Simulation summary

| compound | case | functional | remark | result |
|---|---|---|---|---|
| splitting of surface-bound Al(CH3)2Cl into surface-bound Al(CH3)2 and Cl on the Al/Ir-terminated (110) face of IrAl already carrying 3.9 adsorbed aluminum atoms per square nanometer | lateral cell area: 1.02 nm² | r2SCAN+rVV10//rev-vdW-DF2 | the same calculation in rev-vdW-DF2 missed its lab check on clean surfaces' barriers; it may split as it lands | activation barrier from the adsorbed reactant 0.42 eV |
| CHOH* → HCO* + H* step on Al-terminated D0₂₃-ZrAl3(110) | - | RPBE//rev-vdW-DF2 | - | activation barrier from the adsorbed reactant 0.96 eV |
| dissociation of adsorbed MoOCl3 into adsorbed MoCl3 and O on Si-precovered Mo(110) (10.7 Si atoms per nm²) | lateral cell area: 1.12 nm² | r2SCAN+rVV10//rev-vdW-DF2 | the same calculation in rev-vdW-DF2 missed its lab check on clean surfaces' barriers; the surface itself rearranges; only an estimate, as no saddle converged; the top lies below the separated reactants or products | activation barrier from the adsorbed reactant -0.05 eV; energy of the transition state relative to the gas-phase reactant -2.85 eV; energy of the transition state less that on the clean surface, both relative to the gas 2.34 eV |
| reaction NiCp(NO)* → Ni(NO)* + (Cp)* on Al/Ni-terminated NiAl(110) precovered with 22.4 Ni per nm² | lateral cell area: 0.94 nm² | r2SCAN+rVV10//rev-vdW-DF2 | the same calculation in rev-vdW-DF2 missed its lab check on clean surfaces' barriers; the surface itself rearranges; may include the slab's own magnetism; the layer rearranges into a higher form than its reference, and a lower one may exist; an adsorbed state may be short-lived; only an estimate, as no saddle converged | activation barrier from the adsorbed reactant 0.29 eV |
| Mo(CH3NCH2)* → Mo* + CH3NCH2* on the Si-terminated Mo3Si(110) surface with 17.7 Si nm⁻² preadsorbed | lateral cell area: 1.35 nm² | rev-vdW-DF2 | this method missed its lab check on clean surfaces' barriers; the surface itself rearranges; the barrier may be too high, as the path starts above the reactants' lowest state; the search may have missed a lower arrangement of the layer; only an estimate, as no saddle converged | activation barrier from the adsorbed reactant 1.60 eV |
| decomposition step of surface-bound cyclic C(CHCH3)CHCHCHCH to cyclic C(CHCH2)CHCHCHCH plus adsorbed H on Rh(100) | - | optB88-vdW//rev-vdW-DF2 | the same calculation in rev-vdW-DF2 missed its lab check | activation barrier from the adsorbed reactant 0.49 eV; energy of the transition state relative to the gas-phase reactant -3.40 eV |
| the reaction CH3OH* → CH3* + OH* on Ru(10-15) precovered with 1.2 chd per nm² | 1.69 nm² cell, chd: 1,3-cyclohexadiene | optB88-vdW//rev-vdW-DF2 | the same calculation in rev-vdW-DF2 missed its lab check on clean surfaces' barriers | activation barrier from the adsorbed reactant 1.43 eV; reverse activation barrier from the separately adsorbed products 2.62 eV; energy of the transition state relative to the gas-phase reactant 0.58 eV |
| the reaction AlCl3* → AlCl2* + Cl* on Al-terminated θ-CuAl2(001) precovered with 2.2 dmap per nm² | 1.83 nm² cell, dmap: 1-dimethylamino-2-propoxide | r2SCAN+rVV10//rev-vdW-DF2 | the same calculation in rev-vdW-DF2 missed its lab check on clean surfaces' barriers; the surface itself rearranges; the layer rearranges into a higher form than its reference, and a lower one may exist | activation barrier from the adsorbed reactant 0.58 eV |
| decomposition of chemisorbed or physisorbed CH3O to surface-bound HCHO and H on Si/Ti-terminated Ti5Si3(0001) | - | optB88-vdW//rev-vdW-DF2 | the same calculation in rev-vdW-DF2 missed its lab check; the program warned about an electronic state | activation barrier from the adsorbed reactant 0.98 eV |
| WOCl3–Cl bond-breaking step WOCl4* → WOCl3* + Cl* on Si-terminated t-WSi2(112) with 4.8 CH3 nm⁻² preadsorbed | lateral cell area: 1.24 nm² | rev-vdW-DF2 | this method missed its lab check on clean surfaces' barriers; includes a transfer of charge that depends on the cell, and is probably overstated; the surface itself rearranges; the layer rearranges into a higher form than its reference, and a lower one may exist; DFT didn't follow the whole path | activation barrier from the adsorbed reactant 1.52 eV |
| dissociation of adsorbed BBr2 into adsorbed BBr and Br on W(110) | - | rev-vdW-DF2 | this method missed its lab check | activation barrier from the adsorbed reactant 0.00 eV |
| the reaction Al(C2H5)Cl* → Al(C2H5)* + Cl* on Al/Ru-terminated RuAl(110) | - | rev-vdW-DF2 | this method missed its lab check | activation barrier from the adsorbed reactant 0.13 eV |
| reaction Co(tmeda)Cl2* → Co(CH3N(CH2)CH2CH2N(CH3)CH3)Cl2* + H* on Si-terminated CoSi2(111) precovered with 6.1 I per nm² | 1.49 nm² cell, tmeda: tetramethylethylenediamine | rev-vdW-DF2 | this method missed its lab check on clean surfaces' barriers; an adsorbed state may be short-lived; the layer rearranges into a higher form than its reference, and a lower one may exist; the search may have missed a lower arrangement of the layer; the barrier may be too low, as DFT didn't follow the whole path | activation barrier from the adsorbed reactant 0.91 eV |
| reaction SiCl* → Cl* + Si* on Ni-terminated δ-Ni2Si(100) (axes b < a < c) precovered with 15.3 Si per nm² | lateral cell area: 1.05 nm² | rev-vdW-DF2 | this method missed its lab check on clean surfaces' barriers; the surface itself rearranges; the barrier may be too high, as the path starts above the reactants' lowest state | activation barrier from the adsorbed reactant 0.83 eV |
| elementary step IrCl(CO)3* → IrCl(CO)2* + CO* on Ir(111) at an O precoverage of 7.8 nm⁻² | lateral cell area: 1.03 nm² | RPBE//rev-vdW-DF2 | the layer rearranges into a higher form than its reference, and a lower one may exist | activation barrier from the adsorbed reactant 0.40 eV; energy of the transition state relative to the gas-phase reactant 0.35 eV; energy of the transition state less that on the clean surface, both relative to the gas 1.88 eV |
| process Mo(NH3)Br(a) → Mo(HBr)(NH2)(a) on a β-Mo2N(001) slab terminated by Mo/N | - | r2SCAN+rVV10//rev-vdW-DF2 | the same calculation in rev-vdW-DF2 missed its lab check; the path's real top is probably higher; only an estimate, as no saddle converged | activation barrier from the adsorbed reactant 2.74 eV |
| reaction Si2H6* → 2 SiH3* on Co/Si-terminated CoSi(100) precovered with 1.9 (EtCp) per nm² | lateral cell area: 1.56 nm² | optB88-vdW//rev-vdW-DF2 | the same calculation in rev-vdW-DF2 missed its lab check on clean surfaces' barriers; it may split as it lands; the barrier may be too high, as the path starts above the reactants' lowest state; a lower path, on which other bonds change too, may exist | activation barrier from the adsorbed reactant 1.28 eV |
| reaction Mo((CH3)3CN)2(N(CH3)2)2* → Mo(CH3C(CH2)(CH3)N)((CH3)3CN)(N(CH3)2)2* + H* on Mo/Si-terminated tetragonal MoSi2(110) | - | rev-vdW-DF2 | this method missed its lab check | activation barrier from the adsorbed reactant 0.84 eV; energy of the transition state relative to the gas-phase reactant -2.34 eV |
| the reaction SiH3N(CH3)2* → N(CH3)2* + SiH3* on Si-terminated TaSi2(10-12) precovered with 7.9 Cl per nm² | 1.53 nm² cell | rev-vdW-DF2 | this method missed its lab check on clean surfaces' barriers; the surface itself rearranges; the layer rearranges into a higher form than its reference, and a lower one may exist; an adsorbed state may be short-lived; it may split as it lands; the layer has a lower arrangement that the search missed; may include a further rebuilding of the surface | activation barrier from the adsorbed reactant 0.63 eV |
| the reaction CH2NCH2* → CH2NCH* + H* on Al/Cu-terminated η2-CuAl(001) (axes b < c < a) | - | RPBE//rev-vdW-DF2 | only an estimate, as no saddle converged | activation barrier from the adsorbed reactant 1.05 eV |
| reaction Ni(dmap)2* → Ni(CH3N(CH3)CH2C(CH3)O)(dmap)* + H* on Ni/Si-terminated NiSi(111) precovered with 1.3 dmap per nm² | 1.54 nm² cell, dmap: 1-dimethylamino-2-propoxide | RPBE//rev-vdW-DF2 | the barrier may be far too high, as the path may not begin at the reactant's lowest pose | activation barrier from the adsorbed reactant 2.16 eV; energy of the transition state relative to the gas-phase reactant -0.01 eV |
| reaction Hf(CH3O)(MeCp)(CH3)* → Hf(CH3O)(CH3)* + (MeCp)* on Hf/N-terminated HfN(100) | - | optB88-vdW//rev-vdW-DF2 | the same calculation in rev-vdW-DF2 missed its lab check | activation barrier from the adsorbed reactant 1.38 eV |
| dissociation of adsorbed SiH3N(CH3)2 into adsorbed SiH2N(CH3)2 and H on the Si-terminated C54-TiSi2(111) surface precovered with 3.7 N(CH3)2/nm² | lateral cell area: 1.36 nm² | RPBE//rev-vdW-DF2 | an adsorbed state may be short-lived; it may split as it lands; the layer rearranges into a higher form than its reference, and a lower one may exist; the reactant is unbound in this method, so this means little | activation barrier from the adsorbed reactant 1.31 eV |
| decomposition of HI* to H* and I* on the (110) surface of Al3Ti, Al-terminated and precovered with 6.4 I per nm² | lateral cell area: 1.4 nm² | RPBE//rev-vdW-DF2 | the layer has a lower arrangement that the search missed | activation barrier from the adsorbed reactant 1.19 eV; energy of the transition state relative to the gas-phase reactant 1.24 eV; energy of the transition state less that on the clean surface, both relative to the gas 1.19 eV |